DFT results

Crystal & System & Method & E$_{def}$(sheet) [eV] \\
\hline
one Ru atom on free-standing monolayer 1H-WS2 with one S vacancy in the upper face & at the transition state for passing through & r²SCAN+rVV10 & 6.65 \\
one Cu atom on free-standing monolayer 1H-MoS2 with one S vacancy in the upper face & at the transition state for passing through & r²SCAN+rVV10 & 3.45 \\
one Sb atom on an ideal, vacancy-free GaS ML membrane (freestanding) & transition state for permeation through the layer & r²SCAN+rVV10 & 4.61 \\
Pt on free-standing pristine 1L h-BN under +2% biaxial strain (tensile) & transition state for permeation through the layer & r²SCAN+rVV10 & 10.91 \\
lone indium atom on a free-standing one-layer GaSe membrane with one missing Se atom in the top face & transition state for permeation through the layer & r²SCAN+rVV10 & 3.75 \\
one Ga atom on unsupported monolayer h-BN with one missing N atom & transition state for permeation through the layer & r²SCAN+rVV10 & 6.79 \\
one Cs atom on a free-standing pristine NbS$_2$ monolayer with the trigonal prismatic 1H structure & transition state for permeation through the layer & rev-vdW-DF2 & 6.58 \\
Y adatom on a free-standing 1T-PtS$_2$ monolayer containing a single top-layer S vacancy & transition state for permeation through the layer & r²SCAN+rVV10 & 6.12 \\
one Ru atom on a free-standing pristine TaS$_2$ monolayer with the trigonal prismatic 1H structure & transition state for permeation through the layer & rev-vdW-DF2 & 4.96 \\
one Bi atom on free-standing monolayer h-BN with a 21.8° tilt boundary of pentagons and heptagons, with N-N bonds & at the transition state for passing through & r²SCAN+rVV10 & 10.18 \\
one V atom on free-standing monolayer 1H-MoSe2 with one Se vacancy in the upper face & at the transition state for passing through & r²SCAN+rVV10 & 4.98 \\
one Ni atom on free-standing graphene with a six-atom hole (one ring) whose 6 rim atoms each carry one H & at the transition state for passing through & r²SCAN+rVV10 & 1.02 \\
one Au atom on an ideal, vacancy-free GaS ML membrane (freestanding) & transition state for permeation through the layer & r²SCAN+rVV10 & 3.67 \\
one Fe atom on a free-standing pristine MoS$_2$ monolayer with the trigonal prismatic 1H structure & transition state for permeation through the layer & r²SCAN+rVV10 & 3.81 \\
single Zr adatom on suspended graphene containing a H-passivated divacancy, one H on each of its 4 edge atoms & transition state for permeation through the layer & r²SCAN+rVV10 & 3.29 \\
Al on free-standing pristine 1L h-BN under +2% biaxial strain (tensile) & transition state for permeation through the layer & r²SCAN+rVV10 & 10.72 \\
one Cs atom on suspended single-layer h-BN with a double vacancy & transition state for permeation through the layer & r²SCAN+rVV10 & 3.57 \\
one Zr atom on free-standing pristine monolayer GaS & at the transition state for passing through & r²SCAN+rVV10 & 4.94 \\
one Al atom on substrate-free monolayer 1H-MoSe$_2$ with a Mo-centred vacancy including three of its first-shell Se atoms (cut from the top face) & transition state for permeation through the layer & r²SCAN+rVV10 & 1.00 \\
one Ag atom on free-standing pristine monolayer 1H-TaS2 & at the transition state for passing through & rev-vdW-DF2 & 5.22 \\
one yttrium atom on an unsupported 1H-TaS$_2$ monolayer with a pair of sulfur vacancies stacked directly above one another in the two faces & transition state for permeation through the layer & rev-vdW-DF2 & 2.85 \\
one Nb atom on a free-standing pristine TaS$_2$ monolayer with the trigonal prismatic 1H structure & transition state for permeation through the layer & rev-vdW-DF2 & 5.81 \\
one Sn atom on free-standing monolayer 1H-TaS2 with O in place of one S of the upper face & at the transition state for passing through & rev-vdW-DF2 & 5.58 \\
one potassium atom on an unsupported 1H-phase WS$_2$ monolayer with one sulfur vacancy on the upper side & transition state for permeation through the layer & r²SCAN+rVV10 & 7.87 \\
one Sn atom on free-standing pristine monolayer 1H-MoS2 & at the transition state for passing through & r²SCAN+rVV10 & 8.24 \\
one Pt atom on free-standing monolayer 1H-WSe2 with one W vacancy & at the transition state for passing through & r²SCAN+rVV10 & 0.34 \\
one Al atom on free-standing monolayer 1H-MoS2 with Nb in place of one Mo & at the transition state for passing through & r²SCAN+rVV10 & 6.41 \\
one In atom on substrate-free monolayer 1H-WSe$_2$ with a W-centred vacancy including three of its first-shell Se atoms (cut from the top face) & transition state for permeation through the layer & r²SCAN+rVV10 & 0.48 \\
Pd adatom on free-standing O-doped 1H-MoSe$_2$ monolayer (one upper-face Se replaced by O) & transition state for permeation through the layer & r²SCAN+rVV10 & 5.42 \\
one Mo atom on free-standing monolayer 1H-MoS2 with two S vacancies, one in each face and as close as they can be, at 4% biaxial tension & at the transition state for passing through & r²SCAN+rVV10 & 1.89 \\
one Mo atom on free-standing monolayer 1H-TaS2 with one S vacancy in the upper face & at the transition state for passing through & rev-vdW-DF2 & 3.57 \\
one Na atom on free-standing monolayer 1H-TaS2 with two S vacancies, one in each face and as close as they can be & at the transition state for passing through & rev-vdW-DF2 & 2.67 \\